Computed values

r2SCAN+rVV10 on rev-vdW-DF2 geometries predicts that an ordered monolayer of the phosphonic acid C12H27O3P (R-PO(OH)2 → RPO3H* + ½ H2, R = dodecyl) on clean nickel (111) surface (grafting density 3.21 molecules/nm², 1 per simulation cell) (remark: not checked against measurements; uncertain by about 0.2 μB) has a spin moment of the ferromagnetic slab after coating minus that before of 0.1 μB per molecule.